Calculated properties

| Formula | System | Method | Remark | Result |
|---|---|---|---|---|
| H interstitial near the Al2O3/4H-SiC(0001) interface | 2.4 Å into the amorphous Al2O3 from interface 2, the C face, (000-1), of 4H-SiC against Al2O3, bonded to 1 O at charge +1, bonded to 2 Al at charge -1, Fermi level at the VBM of 4H-SiC, against H2 molecules | HISS | one site in one model; its depth differs with its charge; not checked against measurements | defect formation energy in charge state +1 -1.83 eV; defect formation energy in charge state -1 2.48 eV |
| Al(CH3)2 adsorbate on the RhAl(110) slab with mixed Al–Rh termination and a pre-existing adlayer of 7.9 CH3 units per nm² | supercell area of 1.01 nm² | optB88-vdW//rev-vdW-DF2 | the same calculation in rev-vdW-DF2 missed its lab check on clean surfaces | formation energy relative to Al(s), CH4(g) and H2(g) 1.03 eV; E_ads − E_ads(clean surface), positive if weaker 1.23 eV |
| Hf(NH)Cl2/HfN(100) with mixed Hf/N termination | - | RPBE//rev-vdW-DF2 | the same calculation in rev-vdW-DF2 missed its lab check | E_f (vs. Hf(s), HCl(g), NH3(g), H2(g)) -4.55 eV |
| CHOH on acac-precovered Rh(111) (1.9 acac/nm²) | 1.57 nm² cell, acac: acetylacetonate | RPBE//rev-vdW-DF2 | the same calculation in rev-vdW-DF2 missed its lab check on clean surfaces | energy of formation from CH4(g), H2O(g) and H2(g) 2.06 eV |